Calculated properties

3C-carborundum, W substitutional on Si (W(Si)), 3C polytype, charge 0, spin 1, about Td symmetry, nucleus: Si with 4 C at 1.87 to 1.89 Å, 3.12 Å from the atom with the most spin, mean of 12 alike | HSE06 (remark: the isotropic part lacks core polarization) | isotropic part of the ²⁹Si hyperfine tensor: -29.4 MHz | ²⁹Si anisotropic hyperfine parameter b (with A∥ = a + 2b): -1.56 MHz
β-trisilicon tetranitride, Si–Si defect pair (Si(N)–Si(N)), charge -1, spin 1/2, on the N site with 3 Si at a mean 1.73 Å and the N site with 3 Si at a mean 1.73 Å, about C1 symmetry, nucleus: Si with 4 N at 1.70 to 1.77 Å, 2.99 Å from the atom with the most spin | HSE06 (remark: this charge is never the stable one; the isotropic part lacks core polarization) | isotropic part of the ²⁹Si hyperfine tensor: -48.3 MHz | ²⁹Si anisotropic hyperfine parameter b (with A∥ = a + 2b): -2.76 MHz
diamond (carbon), Si–Be defect pair (Si(C)–Be(C)), charge -1, spin 1/2, about C3v symmetry, nucleus: Si with 3 C at 1.75 Å and 1 Be at 1.86 Å, part of the defect and with the most spin | r²SCAN on HSE06 geometries (remark: the isotropic part lacks core polarization) | isotropic part of the ²⁹Si hyperfine tensor: -605 MHz | ²⁹Si anisotropic hyperfine parameter b (with A∥ = a + 2b): -60.0 MHz
elemental silicon-I, Te–Sn defect pair (Te(Si)–Sn(Si)), charge +1, spin 1/2, about C3v symmetry, nucleus: Si with 4 Si at 2.35 to 2.36 Å, 5.74 Å from the atom with the most spin, mean of 3 alike | DD-PBE0 on HSE06 geometries (remark: probably depends on the cell's size; the isotropic part lacks core polarization) | isotropic part of the ²⁹Si hyperfine tensor: -18.1 MHz | ²⁹Si anisotropic hyperfine parameter b (with A∥ = a + 2b): -0.24 MHz